Calculations on Fe incorporated on the Ti sublattice in beta-aluminum titanate (1 out of 6) with DD-r²SCANH yield a theoretical widest gap in the density of states around E_F of 3.213 eV, a theoretical energy gap between occupied and unoccupied states of 3.213 eV, a cell spin magnetic moment of 4 Bohr magnetons and a largest local magnetic moment (spin contribution) of 3.509 Bohr magnetons.